Relaxed structures from a DFT study of Fe on Ga's site at the Sb core of the 30° Shockley partial in GaSb (F-43m)

They can include metastable forms and reference structures, such as a clean host or a free molecule. Learned potentials proposed many of the starting structures, and made any amorphous part.

The defect in the dipole's cell (FeGa287Sb288, charge -1, net moment 4 μB), relaxed in r2SCAN:
576
Lattice="23.1983 -21.2788 1.0439 21.9976 21.2788 -0.9209 0 0 17.3492" pbc="T T T"
Sb 13.516 10.178 -0.395
Ga 16.041 11.052 -0.253
Ga 31.074 11.068 -0.308
Sb 18.596 6.625 -0.205
Sb 26.127 6.622 -0.165
Ga 21.106 7.504 -0.167
Ga 28.622 7.504 -0.221
Sb 21.083 10.161 -0.178
Sb 28.592 10.155 -0.224
Ga 23.59 11.043 -0.17
Sb 16.071 13.717 -0.221
Ga 26.093 14.587 -0.159
Ga 26.197 3.969 -0.108
Sb 23.593 13.7 -0.13
Ga 18.594 14.595 -0.144
Sb 26.122 17.242 -0.076
Sb 18.66 17.254 -0.054
Ga 23.823 0.429 0.048
Ga 21.183 18.153 -0.023
Sb 13.955 -0.512 0.08
Ga 16.398 0.41 0.054
Ga 14.049 -3.136 0.335
Ga 29.064 -3.096 0.262
Sb 34.228 -3.876 0.432
Ga 11.608 -6.815 0.509
Ga 34.211 -6.562 0.532
Sb 11.633 -4.207 0.525
Sb 9.08 -7.581 0.648
Ga 6.611 -3.129 0.785
Ga 36.775 -3.036 0.929
Sb 6.64 -0.456 0.961
Ga 4.21 0.478 1.059
Sb 44.598 -0.458 1.185
Ga 42.123 0.446 1.249
Sb 4.569 3.12 1.307
Sb 36.936 -0.39 1.408
Ga 7.13 3.981 1.369
Sb 7.183 6.644 1.476
Ga 37.317 4.057 1.624
Sb 37.355 6.695 1.661
Ga 9.722 7.494 1.678
Ga 12.257 11.095 1.746
Sb 12.353 3.016 1.798
Sb 34.832 3.221 1.826
Sb 14.806 6.623 1.849
Ga 32.36 7.566 1.801
Sb 32.342 10.203 1.831
Ga 14.853 3.957 1.924
Sb 29.886 6.635 1.938
Ga 17.322 7.509 1.947
Sb 17.309 10.17 1.929
Sb 10.351 -0.682 2.034
Ga 29.945 3.98 2.004
Sb 22.369 6.62 2.011
Ga 24.871 7.501 2.004
Sb 24.841 10.155 1.995
Ga 19.824 11.049 1.987
Ga 27.339 11.035 1.954
Sb 19.84 13.708 2.028
Sb 27.332 13.686 1.99
Ga 22.351 14.594 2.049
Sb 32.52 -0.435 2.13
Sb 19.93 3.086 2.054
Sb 27.461 3.088 2.063
Ga 22.432 3.966 2.071
Sb 22.403 17.252 2.14
Ga 24.91 18.151 2.119
Sb 25.13 -0.455 2.207
Ga 12.744 0.399 2.234
Ga 20.085 0.436 2.236
Ga 27.621 0.434 2.165
Ga 22.768 -17.267 2.35
Sb 17.601 -0.455 2.274
Sb 20.264 -18.167 2.384
Sb 22.835 -14.612 2.43
Ga 25.348 -13.727 2.44
Ga 22.83 -6.641 2.439
Sb 22.769 -3.988 2.368
Ga 17.752 -3.106 2.398
Ga 25.271 -3.107 2.372
Ga 17.85 -13.707 2.496
Sb 17.854 -11.058 2.523
Sb 25.371 -11.068 2.472
Ga 20.352 -10.176 2.474
Ga 27.886 -10.188 2.516
Sb 20.329 -7.524 2.456
Sb 27.878 -7.528 2.49
Ga 15.32 -6.669 2.546
Sb 15.279 -4.025 2.497
Sb 30.353 -3.979 2.474
Ga 32.862 -3.052 2.528
Ga 30.393 -6.639 2.571
Ga 10.34 -3.264 2.634
Sb 32.943 -11.101 2.678
Ga 12.85 -10.217 2.666
Sb 12.835 -7.578 2.699
Sb 35.477 -7.502 2.736
Ga 34.81 0.708 2.66
Ga 7.826 -6.714 2.835
Sb 7.844 -4.075 2.898
Ga 38.01 -6.654 2.98
Ga 8.111 0.441 3.018
Sb 38.066 -3.992 3.07
Ga 40.615 -3.127 3.169
Sb 3.045 -0.46 3.231
Ga 0.575 0.454 3.293
Sb 40.89 -0.472 3.403
Ga 38.424 0.395 3.505
Sb 8.431 3.063 3.53
Sb 38.539 3.087 3.735
Ga 11.007 3.869 3.895
Sb 10.995 6.565 3.88
Ga 36.112 7.561 3.85
Sb 13.517 10.175 3.943
Ga 33.625 4.172 3.987
Sb 33.59 6.779 3.982
Ga 13.514 7.493 3.992
Ga 31.095 11.056 4.026
Sb 16.144 3.082 4.144
Sb 18.594 6.625 4.134
Ga 28.633 7.517 4.112
Sb 28.599 10.167 4.112
Ga 16.039 11.058 4.085
Sb 16.06 13.725 4.121
Sb 23.709 3.085 4.25
Sb 31.208 3.092 4.157
Ga 18.657 3.966 4.205
Ga 26.2 3.968 4.226
Sb 26.139 6.624 4.169
Ga 21.105 7.505 4.172
Sb 21.085 10.162 4.158
Ga 23.593 11.047 4.167
Sb 23.604 13.705 4.205
Ga 18.584 14.595 4.201
Ga 26.109 14.594 4.177
Ga 31.276 0.411 4.309
Sb 18.64 17.254 4.298
Sb 26.159 17.253 4.256
Ga 21.16 18.151 4.323
Sb 21.392 -0.452 4.389
Sb 28.806 -0.454 4.388
Ga 16.292 0.435 4.418
Ga 23.877 0.434 4.368
Sb 23.999 -18.161 4.513
Ga 26.523 -17.263 4.526
Ga 21.51 -3.104 4.529
Sb 13.793 -0.482 4.534
Ga 19.022 -17.272 4.572
Sb 19.085 -14.614 4.646
Sb 26.597 -14.606 4.613
Ga 21.585 -13.725 4.608
Sb 21.6 -11.068 4.639
Ga 24.107 -10.184 4.636
Sb 24.089 -7.528 4.617
Ga 26.599 -6.651 4.643
Ga 19.078 -6.645 4.628
Sb 19.021 -3.994 4.562
Sb 26.543 -3.996 4.564
Ga 29.049 -3.099 4.605
Ga 29.124 -13.728 4.677
Sb 29.158 -11.063 4.7
Ga 16.609 -10.185 4.707
Sb 16.587 -7.54 4.698
Ga 14.015 -3.128 4.652
Sb 14.121 -11.085 4.8
Ga 31.685 -10.181 4.819
Sb 31.698 -7.502 4.765
Sb 34.247 -3.879 4.766
Ga 11.553 -6.651 4.858
Ga 34.219 -6.565 4.865
Sb 11.527 -3.986 4.877
Sb 9.076 -7.576 4.985
Ga 6.672 -3.145 5.113
Ga 36.817 -3.079 5.245
Sb 6.91 -0.478 5.23
Ga 34.899 0.702 5.174
Ga 4.414 0.451 5.348
Sb 44.509 -0.459 5.561
Ga 42.032 0.448 5.639
Sb 4.597 3.11 5.633
Sb 37.183 -0.461 5.691
Ga 7.143 3.978 5.692
Sb 7.193 6.643 5.801
Ga 37.344 4.062 5.92
Sb 37.365 6.699 5.996
Ga 9.728 7.494 6.01
Sb 34.874 3.2 6.076
Ga 12.256 11.097 6.083
Sb 12.319 3.021 6.172
Sb 14.797 6.614 6.195
Ga 32.354 7.577 6.186
Sb 32.341 10.212 6.191
Ga 14.846 3.944 6.28
Ga 29.936 3.985 6.303
Sb 22.375 6.623 6.346
Sb 29.88 6.64 6.277
Ga 17.317 7.502 6.287
Ga 24.876 7.502 6.337
Sb 17.307 10.165 6.264
Sb 24.842 10.155 6.331
Ga 19.825 11.044 6.323
Ga 27.341 11.034 6.293
Sb 27.329 13.683 6.334
Sb 32.746 -0.377 6.411
Sb 19.945 3.09 6.394
Sb 27.454 3.088 6.403
Ga 22.444 3.969 6.409
Sb 19.846 13.703 6.361
Ga 22.357 14.593 6.382
Ga 24.922 18.156 6.443
Ga 20.125 0.44 6.533
Ga 27.574 0.434 6.548
Sb 22.414 17.251 6.465
Sb 17.647 -0.456 6.551
Sb 25.097 -0.458 6.573
Sb 20.248 -18.165 6.727
Ga 22.757 -17.265 6.693
Sb 22.769 -3.99 6.712
Ga 17.758 -3.108 6.72
Ga 25.268 -3.109 6.713
Sb 22.829 -14.609 6.771
Ga 17.858 -13.706 6.831
Ga 25.34 -13.718 6.78
Sb 25.371 -11.06 6.809
Ga 20.355 -10.176 6.815
Sb 20.329 -7.525 6.801
Sb 27.888 -7.517 6.826
Ga 22.829 -6.643 6.781
Sb 15.278 -4.013 6.81
Sb 30.376 -3.955 6.804
Ga 32.891 -3.013 6.849
Ga 12.577 0.415 6.753
Sb 17.858 -11.059 6.867
Ga 27.889 -10.179 6.856
Ga 15.325 -6.664 6.867
Ga 30.406 -6.62 6.902
Sb 32.944 -11.102 7.013
Ga 12.852 -10.222 6.969
Sb 12.842 -7.584 6.969
Sb 35.472 -7.501 7.077
Ga 7.824 -6.722 7.179
Ga 10.315 -3.258 7.155
Ga 38.002 -6.65 7.331
Sb 7.823 -4.084 7.271
Sb 38.045 -3.986 7.438
Ga 40.589 -3.115 7.52
Sb 3.107 -0.452 7.492
Ga 7.945 0.475 7.513
Ga 0.633 0.455 7.57
Sb 10.3 -0.665 7.764
Sb 40.766 -0.452 7.8
Ga 38.28 0.484 7.944
Sb 8.397 3.091 7.887
Sb 38.511 3.143 8.087
Sb 10.985 6.58 8.224
Ga 36.11 7.568 8.186
Ga 10.986 3.89 8.265
Ga 33.641 4.01 8.298
Sb 33.626 6.667 8.308
Ga 13.51 7.5 8.334
Sb 13.517 10.18 8.279
Ga 16.043 11.053 8.421
Ga 31.077 11.07 8.367
Sb 16.168 3.086 8.487
Sb 31.174 3.122 8.483
Ga 18.67 3.98 8.542
Sb 18.604 6.636 8.471
Sb 26.129 6.624 8.51
Ga 21.114 7.51 8.508
Ga 28.624 7.505 8.454
Sb 21.087 10.166 8.497
Sb 28.594 10.157 8.451
Ga 23.594 11.047 8.505
Sb 16.071 13.718 8.453
Sb 23.596 13.704 8.545
Ga 18.594 14.595 8.531
Ga 26.097 14.59 8.516
Ga 31.404 0.478 8.554
Sb 23.707 3.084 8.592
Ga 26.199 3.971 8.567
Sb 26.126 17.246 8.598
Sb 18.66 17.254 8.621
Sb 21.345 -0.451 8.741
Sb 28.912 -0.445 8.687
Ga 16.467 0.447 8.726
Ga 23.831 0.43 8.721
Ga 21.183 18.153 8.652
Sb 24.012 -18.161 8.84
Sb 14.023 -0.478 8.816
Ga 19.019 -17.268 8.919
Ga 26.534 -17.265 8.852
Sb 26.602 -14.607 8.941
Ga 21.583 -13.723 8.949
Sb 19.006 -3.989 8.902
Sb 26.555 -3.986 8.9
Ga 21.497 -3.103 8.866
Ga 29.065 -3.095 8.936
Sb 19.081 -14.611 8.988
Ga 29.129 -13.736 9.008
Sb 21.605 -11.067 8.979
Sb 29.159 -11.067 9.034
Ga 16.596 -10.183 9.043
Ga 24.111 -10.181 8.976
Sb 16.569 -7.532 9.038
Sb 24.098 -7.524 8.955
Ga 19.064 -6.642 8.967
Ga 26.609 -6.643 8.98
Ga 14.045 -3.14 8.989
Sb 14.097 -11.062 9.141
Sb 31.692 -7.498 9.101
Sb 34.228 -3.875 9.106
Ga 31.681 -10.175 9.151
Ga 11.616 -6.819 9.186
Ga 34.211 -6.561 9.205
Sb 11.633 -4.207 9.202
Sb 9.084 -7.578 9.324
Ga 6.617 -3.128 9.46
Ga 36.774 -3.035 9.603
Sb 6.663 -0.451 9.628
Ga 4.224 0.479 9.73
Sb 44.597 -0.459 9.862
Ga 42.123 0.445 9.925
Sb 4.57 3.122 9.98
Sb 36.935 -0.39 10.083
Ga 7.128 3.987 10.054
Sb 7.182 6.651 10.149
Ga 37.317 4.057 10.299
Sb 37.356 6.695 10.336
Ga 9.716 7.515 10.348
Ga 12.257 11.101 10.42
Sb 12.358 3.042 10.498
Sb 34.832 3.221 10.502
Sb 14.811 6.634 10.528
Ga 32.362 7.568 10.476
Sb 32.344 10.207 10.507
Ga 14.864 3.971 10.617
Sb 29.888 6.637 10.613
Ga 17.327 7.515 10.625
Sb 17.312 10.176 10.604
Ga 27.343 11.04 10.629
Sb 10.393 -0.665 10.693
Sb 19.94 3.091 10.736
Sb 27.462 3.089 10.739
Ga 22.44 3.97 10.748
Ga 29.946 3.981 10.68
Sb 22.374 6.625 10.687
Ga 24.875 7.505 10.679
Sb 24.844 10.159 10.67
Ga 19.827 11.053 10.662
Sb 19.843 13.712 10.703
Sb 27.337 13.691 10.665
Ga 22.354 14.597 10.724
Sb 32.52 -0.434 10.805
Ga 27.621 0.435 10.841
Sb 22.406 17.254 10.814
Ga 24.914 18.152 10.795
Sb 25.131 -0.454 10.884
Ga 20.101 0.442 10.909
Ga 22.768 -17.267 11.025
Sb 22.77 -3.987 11.044
Ga 25.272 -3.106 11.047
Sb 17.621 -0.448 10.954
Ga 12.777 0.434 10.952
Sb 20.264 -18.168 11.059
Sb 22.836 -14.611 11.106
Ga 25.348 -13.726 11.116
Sb 25.371 -11.068 11.147
Ga 20.353 -10.175 11.149
Sb 20.33 -7.523 11.132
Ga 22.831 -6.64 11.114
Sb 30.353 -3.978 11.149
Ga 17.755 -3.1 11.069
Ga 17.85 -13.707 11.172
Sb 17.855 -11.059 11.199
Ga 27.887 -10.188 11.192
Sb 27.878 -7.528 11.166
Ga 15.317 -6.652 11.216
Ga 30.394 -6.638 11.246
Sb 15.273 -3.999 11.172
Ga 32.862 -3.052 11.202
Sb 32.94 -11.086 11.347
Ga 12.851 -10.211 11.343
Ga 10.351 -3.252 11.316
Ga 34.81 0.708 11.336
Sb 12.837 -7.569 11.382
Sb 35.478 -7.498 11.409
Ga 7.832 -6.708 11.511
Sb 7.852 -4.066 11.573
Ga 38.011 -6.652 11.654
Sb 38.066 -3.991 11.745
Ga 8.133 0.456 11.687
Ga 40.616 -3.126 11.843
Sb 3.056 -0.458 11.903
Ga 0.583 0.454 11.965
Sb 40.889 -0.472 12.078
Ga 38.423 0.395 12.18
Sb 8.446 3.079 12.203
Sb 38.54 3.086 12.41
Sb 10.991 6.602 12.541
Ga 36.112 7.563 12.525
Ga 11.013 3.923 12.591
Sb 13.519 10.186 12.617
Ga 33.626 4.173 12.662
Sb 33.59 6.78 12.657
Ga 13.515 7.507 12.669
Ga 31.097 11.064 12.702
Sb 16.147 3.086 12.827
Sb 31.208 3.093 12.832
Sb 18.598 6.63 12.811
Sb 26.141 6.626 12.845
Ga 21.107 7.508 12.847
Ga 28.635 7.521 12.787
Sb 21.088 10.166 12.833
Sb 28.601 10.172 12.787
Ga 23.595 11.05 12.842
Ga 16.041 11.064 12.761
Sb 16.062 13.73 12.795
Sb 23.71 3.087 12.928
Ga 18.655 3.972 12.883
Ga 26.201 3.97 12.902
Sb 23.607 13.708 12.88
Ga 18.586 14.598 12.875
Ga 26.111 14.597 12.852
Sb 26.165 17.256 12.931
Ga 23.875 0.435 13.045
Ga 31.276 0.411 12.984
Sb 18.642 17.256 12.973
Ga 21.162 18.152 12.997
Sb 28.806 -0.454 13.064
Sb 21.39 -0.45 13.07
Ga 16.281 0.43 13.079
Sb 24.001 -18.161 13.187
Ga 19.023 -17.272 13.247
Ga 26.525 -17.264 13.202
Sb 19.016 -3.99 13.238
Sb 26.543 -3.995 13.24
Ga 21.506 -3.102 13.202
Sb 19.085 -14.614 13.321
Sb 26.599 -14.606 13.288
Ga 21.585 -13.724 13.283
Sb 21.601 -11.067 13.315
Ga 24.107 -10.183 13.312
Sb 24.089 -7.528 13.293
Ga 26.6 -6.65 13.319
Ga 19.076 -6.641 13.302
Ga 14.018 -3.069 13.327
Ga 29.049 -3.1 13.281
Sb 13.785 -0.422 13.264
Ga 29.126 -13.729 13.355
Sb 29.159 -11.062 13.375
Ga 16.607 -10.178 13.378
Sb 16.583 -7.531 13.369
Sb 31.698 -7.5 13.44
Sb 34.247 -3.878 13.44
Sb 14.12 -11.083 13.476
Ga 31.684 -10.177 13.495
Ga 11.553 -6.621 13.536
Ga 34.22 -6.564 13.54
Sb 11.533 -3.951 13.57
Sb 9.081 -7.566 13.662
Ga 6.678 -3.139 13.79
Ga 34.899 0.702 13.849
Ga 36.817 -3.079 13.919
Sb 6.931 -0.475 13.904
Ga 4.431 0.45 14.019
Sb 44.512 -0.458 14.232
Ga 42.035 0.448 14.311
Sb 4.6 3.11 14.306
Sb 37.182 -0.461 14.365
Ga 7.147 3.97 14.373
Sb 7.197 6.638 14.476
Ga 37.345 4.062 14.595
Sb 37.365 6.699 14.669
Ga 9.729 7.499 14.687
Sb 12.296 2.997 14.786
Sb 34.874 3.2 14.75
Ga 12.257 11.1 14.759
Ga 14.801 3.946 14.942
Sb 14.798 6.617 14.866
Ga 32.353 7.578 14.86
Sb 17.309 10.168 14.938
Sb 32.341 10.214 14.865
Ga 29.936 3.985 14.978
Sb 22.374 6.623 15.021
Sb 29.88 6.64 14.952
Ga 17.315 7.506 14.961
Ga 24.875 7.502 15.012
Sb 24.842 10.155 15.005
Ga 19.825 11.046 14.998
Ga 27.34 11.035 14.968
Sb 19.847 13.705 15.036
Sb 27.33 13.685 15.009
Sb 32.747 -0.377 15.085
Sb 19.94 3.088 15.07
Sb 27.454 3.088 15.079
Ga 22.439 3.968 15.084
Ga 22.357 14.595 15.056
Sb 22.415 17.252 15.14
Ga 24.924 18.157 15.117
Sb 17.629 -0.452 15.23
Sb 25.095 -0.458 15.249
Ga 20.108 0.437 15.211
Ga 27.572 0.434 15.223
Sb 20.249 -18.165 15.402
Ga 22.758 -17.266 15.368
Sb 22.83 -14.609 15.445
Sb 22.765 -3.989 15.387
Ga 17.745 -3.102 15.393
Ga 25.265 -3.109 15.388
Fe 12.514 0.447 15.426
Ga 17.857 -13.703 15.504
Ga 25.342 -13.718 15.455
Sb 17.856 -11.055 15.538
Sb 25.372 -11.06 15.484
Ga 20.354 -10.174 15.489
Ga 27.89 -10.179 15.532
Sb 20.326 -7.522 15.475
Sb 27.888 -7.517 15.502
Ga 15.321 -6.652 15.537
Ga 22.827 -6.642 15.456
Sb 15.266 -4.004 15.484
Sb 30.376 -3.956 15.48
Ga 32.891 -3.013 15.524
Ga 12.85 -10.215 15.642
Sb 12.839 -7.576 15.641
Ga 30.407 -6.622 15.579
Sb 32.944 -11.098 15.69
Sb 35.473 -7.499 15.752
Ga 7.823 -6.715 15.854
Sb 7.828 -4.078 15.949
Ga 10.307 -3.206 15.851
Ga 38.003 -6.649 16.006
Sb 38.046 -3.985 16.113
Ga 40.59 -3.115 16.195
Sb 3.111 -0.451 16.161
Ga 7.962 0.438 16.21
Ga 0.636 0.455 16.241
Sb 10.34 -0.62 16.467
Sb 40.768 -0.451 16.474
Ga 38.281 0.485 16.618
Sb 8.395 3.069 16.561
Sb 38.511 3.143 16.762
Ga 10.991 3.876 16.892
Sb 10.985 6.571 16.896
Ga 36.11 7.568 16.859
Ga 33.641 4.01 16.973
Sb 33.626 6.667 16.981
Ga 13.507 7.497 17.004
Sb 16.141 3.061 17.142
Ga 31.404 0.478 17.228
Sb 31.174 3.121 17.158
Ga 18.641 3.966 17.211
Sb 23.704 3.082 17.266
Sb 21.335 -0.452 17.417
Sb 28.912 -0.446 17.361
Sb 24.013 -18.162 17.515
Ga 26.536 -17.267 17.526
Ga 21.491 -3.103 17.541
Ga 19.019 -17.267 17.593
Sb 26.604 -14.609 17.615
Ga 21.583 -13.723 17.623
Sb 24.097 -7.524 17.629
Ga 19.06 -6.64 17.642
Sb 18.999 -3.987 17.574
Sb 26.554 -3.986 17.574
Sb 19.08 -14.61 17.661
Ga 29.133 -13.739 17.682
Sb 21.604 -11.066 17.652
Sb 29.16 -11.07 17.71
Ga 16.594 -10.181 17.715
Ga 24.111 -10.181 17.65
Sb 16.566 -7.532 17.707
Ga 26.608 -6.643 17.654
Sb 14.096 -11.062 17.811
Ga 31.683 -10.181 17.83
Sb 31.693 -7.502 17.779
